Calculated properties

| compound | space group | case | functional | remark | ΔE_sub [eV] |
|---|---|---|---|---|---|
| MgZn₃S₄ | I-42m | Sb_S, substituted fraction x = 1/16 | hybrid DFT (HSE06) | doubtful: it includes the strain energy of another functional's geometry | 3.62 |
| CsTi₅Se₈ | C2/m | Bi_Se (site 3 of 4), substituted fraction x = 1/16 | BEEF-vdW | doubtful: it includes the strain energy of another functional's geometry | 2.48 |